When an O atom (bonded to 2 Ga and 1 Zn; 2.82 Å from the defect) at interstitial H (charge -1; as a hydroxyl; nearest metals Zn at 2.4 Å, Zn at 2.5 Å, Ga at 2.6 Å, Ga at 2.8 Å and Zn at 3.0 Å) in Ga-Zn-O in the amorphous phase (Ga:Zn at. ratio 1:1) is calculated with HSE06 on r2SCAN geometries (remark: such values missed their lab check; a learned potential made the glass; metals trap two of the electrons; includes a lasting rearrangement of the glass), the quadrupole coupling C_Q of ¹⁷O is 4.96 MHz.